Computed values

MgTi$_{5}$Co$_{6}$ in #71 / r2SCAN + spin-orbit coupling / magnetocrystalline anisotropy energy per unit volume 0.0029 MJ/m³ / MAE 0.0005 meV per magnetic atom
Li$_{6}$VCl$_{8}$ Suzuki phase / r2SCAN + spin-orbit coupling / magnetocrystalline anisotropy energy per unit volume -0.0034 MJ/m³ / MAE -0.0057 meV per magnetic atom
CrNiAl$_{2}$ in #123 / r2SCAN + spin-orbit coupling / magnetocrystalline anisotropy energy per unit volume -0.23 MJ/m³ / MAE -0.075 meV per magnetic atom
TiV$_{7}$ in #166 / r2SCAN + spin-orbit coupling / magnetocrystalline anisotropy energy per unit volume -0.018 MJ/m³ / MAE -0.0018 meV per magnetic atom
VNi3Rh in Cm / r2SCAN + spin-orbit coupling / magnetocrystalline anisotropy energy per unit volume 0.45 MJ/m³ / MAE 0.054 meV per magnetic atom / μ₀H_a 3.3 T / magnetic hardness parameter κ 2.23 / theoretical limit of the magnetic energy product (BH)_max 23 kJ/m³
CrCo$_{2}$ in #63 / r2SCAN + spin-orbit coupling / magnetocrystalline anisotropy energy per unit volume 0.63 MJ/m³ / MAE 0.045 meV per magnetic atom / μ₀H_a 1.5 T / magnetic hardness parameter κ 0.83 / theoretical limit of the magnetic energy product (BH)_max 229 kJ/m³
Ti$_{2}$Mn$_{3}$Al in #123 / r2SCAN + spin-orbit coupling / magnetocrystalline anisotropy energy per unit volume -0.38 MJ/m³ / MAE -0.069 meV per magnetic atom
Ni$_{2}$PtAl in #123 / r2SCAN + spin-orbit coupling / magnetocrystalline anisotropy energy per unit volume 0.94 MJ/m³ / MAE 0.14 meV per magnetic atom / μ₀H_a 11 T / magnetic hardness parameter κ 5.05 / theoretical limit of the magnetic energy product (BH)_max 9 kJ/m³
Fe$_{3}$Ni$_{4}$ in #139 / r2SCAN + spin-orbit coupling / magnetocrystalline anisotropy energy per unit volume 1.19 MJ/m³ / MAE 0.083 meV per magnetic atom / μ₀H_a 1.8 T / magnetic hardness parameter κ 0.72 / theoretical limit of the magnetic energy product (BH)_max 577 kJ/m³
V5Fe6Ga in Immm / r2SCAN + spin-orbit coupling / magnetocrystalline anisotropy energy per unit volume 0.19 MJ/m³ / μ₀H_a 1.0 T
MgInVO$_{4}$ in #91 / r2SCAN + spin-orbit coupling / magnetocrystalline anisotropy energy per unit volume -0.21 MJ/m³ / MAE -0.11 meV per magnetic atom
Fe$_{3}$Rh$_{4}$Zn in #166 / r2SCAN + spin-orbit coupling / magnetocrystalline anisotropy energy per unit volume 0.068 MJ/m³ / MAE 0.015 meV per magnetic atom / μ₀H_a 0.11 T / magnetic hardness parameter κ 0.20 / theoretical limit of the magnetic energy product (BH)_max 126 kJ/m³
FeNi$_{4}$Al in #12 / r2SCAN + spin-orbit coupling / magnetocrystalline anisotropy energy per unit volume 0.0096 MJ/m³ / MAE 0.0040 meV per magnetic atom
MnFeAl$_{2}$ in #65 / r2SCAN + spin-orbit coupling / magnetocrystalline anisotropy energy per unit volume 0.48 MJ/m³ / MAE 0.080 meV per magnetic atom
MgCo$_{2}$Ga$_{3}$ in #63 / r2SCAN + spin-orbit coupling / magnetocrystalline anisotropy energy per unit volume 0.088 MJ/m³ / MAE 0.025 meV per magnetic atom
Ni$_{2}$VGe in #123 / r2SCAN + spin-orbit coupling / magnetocrystalline anisotropy energy per unit volume -1.39 MJ/m³ / MAE -0.14 meV per magnetic atom